{"compound": "ordered In0.75Ga0.25P0.5Sb0.5", "space_group": "#8", "method": "LDA", "ΔEf [eV atom⁻¹]": -0.1}
{"compound": "SrMg2Pd", "space_group": "#160", "method": "r2SCAN+SOC", "ΔEf [eV atom⁻¹]": -0.4}
{"compound": "As2S2Se", "space_group": "#166", "method": "r2SCAN+rVV10+SOC", "ΔEf [eV atom⁻¹]": -0.1}
{"compound": "Y2Rh3Ge", "space_group": "#166", "method": "r2SCAN+SOC", "ΔEf [eV atom⁻¹]": -0.9}
{"compound": "As3PS6", "space_group": "Pm", "method": "r2SCAN", "remark": "doubtful: it includes the strain energy of another functional's geometry", "ΔEf [eV atom⁻¹]": -0.1}
{"compound": "ordered Hg0.5Zn0.5Se0.75Te0.25", "space_group": "#8", "method": "r2SCAN", "ΔEf [eV atom⁻¹]": -0.5}
{"compound": "NbIO4F2", "space_group": "#1", "method": "HSE06+D3(BJ)", "ΔEf [eV atom⁻¹]": -1.8}
{"compound": "Ga6PSb5", "space_group": "#25", "method": "PET-OMat-S (machine-learned potential)", "ΔEf [eV atom⁻¹]": -0.2}